YSc7N8 (P2/m) / DFT (r2SCAN) / calculated energy gap: 0.29 eV
Ga3TeS2, free-standing 2D crystal, uniaxially strained in-plane by +0.75%, normal to a shortest lattice vector / DFT-PBE / calculated energy gap: 1.61 eV
Cu2InScO4 (P2/m) / DFT-PBE / calculated energy gap: 1.37 eV
W3Co3Ge2Si (P-6) / DFT-PBEsol / calculated energy gap: 0.00 eV
AlInGa4As6 (Cm), (001) plane strained biaxially by +3.6%, remaining dimensions unchanged / PBE0@PBE (remark: doubtful: a single step from semilocal orbitals may not be sound here) / calculated energy gap: 0.45 eV
ordered WSe1.75S0.25 (Cm), (001) plane strained biaxially by -3%, remaining dimensions unchanged / PBE0@PBE / calculated energy gap: 1.70 eV
ordered Ge0.3125Si0.6875 (Pm), (001) in-plane biaxial strain of -1% / PBE0@PBE / calculated energy gap: 1.53 eV
InGa3As2Sb2 (Cmm2), (001) in-plane biaxial strain of +2% / DFT-PBEsol / calculated energy gap: 0.00 eV